First-principles data

According to r2SCAN meta-GGA, CrB-type YGe (at T = 600 K) has a frequency at 50% cumulative lattice thermal conductivity of 107 cm^-1 and a frequency at 90% cumulative lattice thermal conductivity of 157 cm^-1. At the HSE06+SOC level, p-type conduction in layered RhLiO2 shows a thermopower S with 1e+18 carriers/cm³ at 300 K of 776 μV/K, a thermopower S with 1e+19 carriers/cm³ at 300 K of 578 μV/K, a thermopower S with 1e+20 carriers/cm³ at 300 K of 380 μV/K and a thermopower S with 1e+21 carriers/cm³ at 300 K of 188 μV/K. According to r2SCAN+SOC, electrons in TlZrF5 (space group P21/c) has a thermopower S with 1e+18 carriers/cm³ at 600 K of -695 μV/K, a thermopower S with 1e+19 carriers/cm³ at 600 K of -497 μV/K, a thermopower S with 1e+20 carriers/cm³ at 600 K of -301 μV/K and a thermopower S with 1e+21 carriers/cm³ at 600 K of -122 μV/K. At the r2SCAN+SOC level, p-type conduction in Zn2CdMg2S5 (space group I-4m2, #119) shows a thermopower S with 1e+18 carriers/cm³ at 600 K of 729 μV/K, a thermopower S with 1e+19 carriers/cm³ at 600 K of 530 μV/K, a thermopower S with 1e+20 carriers/cm³ at 600 K of 334 μV/K and a thermopower S with 1e+21 carriers/cm³ at 600 K of 151 μV/K. At the r2SCAN meta-GGA level, HoScS3 (space group Pnma) shows an ion-clamped dielectric constant of 7.25, an ionic dielectric constant ε_ion of 12.9, a refractive index of 2.69, an optical anisotropy Δn of 0.084, a sub-bandgap reflectance of 0.210 and an electronic polarisability of 17.0 Å³ per formula unit. According to r2SCAN and r2SCAN+rVV10, MoS2 (molybdenum disulfide) (space group P-6m2, #187) (remark: signs depend on the cell's orientation) has an electro-optic tensor element r22 of 0.09 pm/V. At the r2SCAN meta-GGA level, AlCuTeSe (space group Cc, #9) shows an rms displacement u_rms of Te along [100] at T = 298 K of 0.095 Å, a √⟨u_b²⟩ of Te at 298 K of 0.097 Å, a root mean square atomic displacement (Te, ∥ c, 298 K) of 0.099 Å, an rms displacement u_rms of Se along [100] at T = 298 K of 0.096 Å, a √⟨u_b²⟩ of Se at 298 K of 0.098 Å and a root mean square atomic displacement (Se, ∥ c, 298 K) of 0.093 Å. According to r2SCAN meta-GGA, the C 1s core level of Ta4C3N (space group Pm-3m) (reference: graphite, in space group 194) has a binding energy with respect to E_F of 283.05 eV, a core-level binding energy shift of -1.35 eV, an initial-state core-level shift of -0.11 eV and a final-state relaxation component of ΔBE of -1.25 eV. At the r2SCAN+rVV10 level, chalcopyrite CdGeAs2 (space group I-42d) (at 300 K) shows a size of cubic forces relative to harmonic forces in per cent for classical thermal motion of 18, a four-phonon percentage of the total scattering rate of heat-carrying phonons of 15 and a percentage of lattice thermal conductivity from wave-like tunnelling of 2. At the r2SCAN meta-GGA level, CdAg2SiTe3S (space group Cm, #8) shows a RI for light linearly polarised in the direction θ = 72° (from z), φ = 180° (from x) of 2.800, a refractive index for light polarized along the b axis of 2.945 and a RI for light linearly polarised in the direction θ = 18° (from z), φ = 0° (from x) of 2.950. At the r2SCAN+SOC level, Ca4Te2SeS (space group P2/m, #10) shows a conductivity-to-relaxation-time ratio (undoped, most conductive direction, 900 K) of 0.00044 ×10¹⁸ per Ω m s, a σ/τ (no doping, second principal direction, T = 900 K) of 0.00043 ×10¹⁸ per Ω m s and a smallest eigenvalue of the σ/τ tensor at zero doping and 900 K of 0.00030 ×10¹⁸ per Ω m s. At the r2SCAN meta-GGA level, Ba4OF6 (space group P4_2/nmc, #137) (at T = 300 K) shows a size of cubic forces relative to harmonic forces in per cent for classical thermal motion of 23, a four-phonon percentage of the total scattering rate of heat-carrying phonons of 6 and a percentage of lattice thermal conductivity from wave-like tunnelling of 8. At the PBEsol on HSE06 bands+SOC level, p-type conduction in c-boron arsenide shows a drift mobility at 300 K of 2400 cm²/(V s), a weighted carrier mobility at 300 K of 990 cm²/(V s), a diffusion coefficient D at 300 K of 62 cm²/s, a momentum relaxation time at 300 K of 480 fs, an acoustic phonon contribution to resistivity (to the nearest 5%) of 50 and a conductivity effective mass at 300 K of 0.35 m₀. At the r2SCAN meta-GGA level, Al4Zr3C6 (space group R-3m, #166) (at T = 300 K) (remark: metallic, and in good metals electrons carry most of the heat; the lattice part leaves out scattering by electrons, so may be too high) shows an electronic thermal conductivity LσT at 300 K (Wiedemann–Franz) of 20 W/(m·K), a lattice thermal conductivity of 23 W/(m·K), a k_L (no isotope scattering) of 25 W/(m·K), a lattice thermal conductivity κ_L for 100 nm grains of 15 W/(m·K), a phonon thermal diffusivity of 9.7 mm²/s, a constant-volume volumetric heat capacity ρc_v of 2.40 MJ/(m³ K) and a heat-capacity-weighted anharmonic phonon linewidth as a percentage of frequency of 0.68. According to HSE06+SOC, p-type conduction in MgCa2BaSi2O8 (space group P-3, #147) (remark: The holes are so heavy that they may hop rather than move in bands, which the calculation assumes) has a peak τ-scaled power factor σS²/τ at 300 K of 16 ×10¹⁰ W/(m K² s), a peak τ-scaled power factor σS²/τ at 600 K of 20 ×10¹⁰ W/(m K² s) and a peak τ-scaled power factor σS²/τ at 900 K of 21 ×10¹⁰ W/(m K² s). According to HSE06+SOC, p-type conduction in AgGaTe2 (silver gallium telluride) (space group P-4m2, #115) has a maximum power factor per unit relaxation time (PF/τ) for Seebeck magnitudes ≥ 100 μV/K at 300 K of 3.7 ×10¹⁰ W/(m K² s) and a maximum power factor per unit relaxation time (PF/τ) for Seebeck magnitudes ≥ 100 μV/K at 600 K of 18 ×10¹⁰ W/(m K² s).